Computed values

With transition-state theory on rev-vdW-DF2//r²SCAN+rVV10, we obtain for MoO2Cl2 adsorbed on Co(0001) slab carrying a complete H adlayer in the fcc hollows (0.84 nm² slab cell, gas phase at 10 Pa) (remark: not checked against measurements; another reaction may be faster) a log10 of the equilibrium fractional coverage by the intact molecule at 250 °C, ignoring reactions of -9.4. With transition-state theory on r²SCAN+rVV10, we obtain for (cyclopentadienyl)tris(dimethylamido)hafnium adsorbed on a full inhibitor layer of 1-hexyne (bound by BuCCH + OH* → C6H9* + H2O; 5.0 per nm²), less one molecule per cell, on a-HfO2 (6.7 OH/nm²) (1.19 nm² slab cell, gas phase at 10 Pa) (remark: not checked against measurements; one patch of a glass that a learned potential made; with estimated vibrations) a log10 of the equilibrium fractional coverage by the intact molecule at 250 °C, ignoring reactions of -7.8. With transition-state theory on rev-vdW-DF2//r²SCAN+rVV10, we obtain for tricarbonyl(trimethylenemethane)ruthenium adsorbed on a full inhibitor layer of acetylacetone (enol) (bound by Hacac + OH* → C5H7O2* + H2O; 2.5 per nm²), less one molecule per cell, on OH-terminated disordered RuO2 layer on Ru(0001) at 3.8 OH/nm², modelling native ruthenium oxide (1.57 nm² slab cell, gas phase at 10 Pa) (remark: not checked against measurements; its electronic state is in doubt; one patch of a glass that a learned potential made; with estimated vibrations) a log10 of the equilibrium fractional coverage by the intact molecule at 250 °C, ignoring reactions of -6.9. Calculations on HfCl4 adsorbed on a full inhibitor layer of butanethiol (bound by BuSH → C4H9S* + ½ H2; 5.7 per nm²) on bare Ir(111) (1.59 nm² cell, gas at 10 Pa) with transition-state theory on r²SCAN+rVV10 (remark: not checked against measurements; with estimated vibrations) yield a log10 of the equilibrium fractional coverage by the intact molecule at 250 °C, ignoring reactions of -10.6. With transition-state theory on optB88-vdW//r²SCAN+rVV10, we obtain for bis(ethylcyclopentadienyl)ruthenium adsorbed on a full inhibitor layer of benzaldehyde (bound by benzaldehyde → benzaldehyde*; 2.2 per nm²), less one molecule per cell, on clean TiN(100) (1.78 nm² slab cell, gas phase at 10 Pa) (remark: not checked against measurements; with estimated vibrations) a log10 of the equilibrium fractional coverage by the intact molecule at 250 °C, ignoring reactions of 0.0. Calculations on tricarbonyl(trimethylenemethane)ruthenium adsorbed on a full inhibitor layer of benzenethiol (bound by PhSH → C6H5S* + ½ H2; 1.9 per nm²), less one molecule per cell, on bare Ru(0001) (1.57 nm² cell, gas at 10 Pa) with transition-state theory on optB88-vdW//r²SCAN+rVV10 (remark: not checked against measurements; with estimated vibrations) yield a log10 of the equilibrium fractional coverage by the intact molecule at 250 °C, ignoring reactions of 0.0. With transition-state theory on optB88-vdW//r²SCAN+rVV10, we obtain for (cyclopentadienyl)trimethoxohafnium adsorbed on a full inhibitor layer of aniline (bound by aniline → C6H6N* + ½ H2; 5.4 per nm²), less one molecule per cell, on Cu(111) (clean surface) (1.48 nm² slab cell, gas phase at 10 Pa) (remark: not checked against measurements; with estimated vibrations) a log10 of the equilibrium fractional coverage by the intact molecule at 250 °C, ignoring reactions of -8.2. With transition-state theory on rev-vdW-DF2//r²SCAN+rVV10, we obtain for H2 adsorbed on a full inhibitor layer of bis(dimethylamino)dimethylsilane (bound by SiMe2(NMe2)2 + H* → SiC4H12N* + C2H7N; 2.8 per nm²) on wurtzite CoO(0001) with 5.7 bridging OH per nm² (a model of cobalt's native oxide) (1.40 nm² cell, gas at 10 Pa) (remark: r2SCAN+rVV10 missed its lab check on layers' densities and losses; this method nearly closes the oxide's gap) a log10 of the equilibrium fractional coverage by the intact molecule at 250 °C, ignoring reactions of -6.7. With transition-state theory on optB88-vdW//r²SCAN+rVV10, we obtain for methoxo(methyl)bis(methylcyclopentadienyl)hafnium adsorbed on (101) surface of α-cristobalite SiO2 with 4.9 Si–H bonds per nm² (1.63 nm² slab cell, gas phase at 10 Pa) (remark: not checked against measurements) a log10 of the equilibrium fractional coverage by the intact molecule at 250 °C, ignoring reactions of -7.1. With transition-state theory on optB88-vdW//r²SCAN+rVV10, we obtain for MoOF4 adsorbed on a full inhibitor layer of aniline (bound by aniline → C6H6N* + ½ H2; 2.7 per nm²), less one molecule per cell, on bare W(110) (1.48 nm² cell, gas at 10 Pa) (remark: not checked against measurements; with estimated vibrations) a log10 of the equilibrium fractional coverage by the intact molecule at 400 °C, ignoring reactions of 0.0. Calculations on H2 adsorbed on a full inhibitor layer of bis(dimethylamino)dimethylsilane (bound by SiMe2(NMe2)2 + H* → SiC4H12N* + C2H7N; 2.0 per nm²) on amorphous MoO3 with 4.1 OH per nm² (a model of molybdenum's native oxide) (1.46 nm² cell, gas at 10 Pa) with transition-state theory on rev-vdW-DF2//r²SCAN+rVV10 (remark: r2SCAN+rVV10 missed its lab check on layers' densities and losses; one patch of a glass that a learned potential made) yield a log10 of the equilibrium fractional coverage by the intact molecule at 250 °C, ignoring reactions of -7.6. Calculations on TiCl4 adsorbed on a full inhibitor layer of acetylacetone (enol) (bound by Hacac + OH* → C5H7O2* + H2O; 2.0 per nm²), less one molecule per cell, on a-TiO2 (4.1 OH/nm²) (1.46 nm² slab cell, gas phase at 10 Pa) with transition-state theory on rev-vdW-DF2//r²SCAN+rVV10 (remark: not checked against measurements; a better pose may have been missed; one patch of a glass that a learned potential made; with estimated vibrations) yield a log10 of the equilibrium fractional coverage by the intact molecule at 250 °C, ignoring reactions of -6.5. With transition-state theory on optB88-vdW//r²SCAN+rVV10, we obtain for MoO2Cl2 adsorbed on a full inhibitor layer of bis(dimethylamino)dimethylsilane (bound by SiMe2(NMe2)2 → SiC4H12N* + C2H6N*; 1.3 per nm²), less one molecule per cell, on bare TaN(100), cubic phase, distorted (1.54 nm² slab cell, gas phase at 10 Pa) (remark: not checked against measurements; its electronic state is in doubt; the ideal slab's distortion is peculiar to this cell; with estimated vibrations) a log10 of the equilibrium fractional coverage by the intact molecule at 400 °C, ignoring reactions of 0.0. With transition-state theory on optB88-vdW//r²SCAN+rVV10, we obtain for (cyclopentadienyl)tris(dimethylamido)hafnium adsorbed on (NH2 + H)/Si(100)-(2×1) (1 NH2 and 1 H per dimer, all NH2 on the same side of the row) (1.18 nm² slab cell, gas phase at 10 Pa) (remark: not checked against measurements) a log10 of the equilibrium fractional coverage by the intact molecule at 250 °C, ignoring reactions of -7.4. With transition-state theory on r²SCAN+rVV10, we obtain for MoCl5 adsorbed on β-Si3N4(0001) with 6.0 Si-H and 6.0 NH per nm² (1.50 nm² cell, gas at 10 Pa) (remark: not checked against measurements; includes a rearrangement of the surface; the adsorbed molecule has a nearly broken bond) a log10 of the equilibrium fractional coverage by the intact molecule at 250 °C, ignoring reactions of -5.3. With transition-state theory on optB88-vdW//r²SCAN+rVV10, we obtain for dimethylbis(methylcyclopentadienyl)hafnium adsorbed on clean C54-TiSi2(001) (1.57 nm² slab cell, gas phase at 10 Pa) (remark: not checked against measurements; includes a rearrangement of the surface; the slab has a lower form) a log10 of the equilibrium fractional coverage by the intact molecule at 250 °C, ignoring reactions of 0.0. With transition-state theory on r²SCAN+rVV10, we obtain for tetrakis(dimethylamido)hafnium adsorbed on a full inhibitor layer of butanethiol (bound by BuSH → C4H9S* + ½ H2; 5.0 per nm²), less one molecule per cell, on Mo(110) with a (2×1) overlayer of 0.5 ML O in threefold hollow sites (1.82 nm² slab cell, gas phase at 10 Pa) (remark: not checked against measurements; the reference layer relaxed to a lower form; with estimated vibrations) a log10 of the equilibrium fractional coverage by the intact molecule at 250 °C, ignoring reactions of -9.2.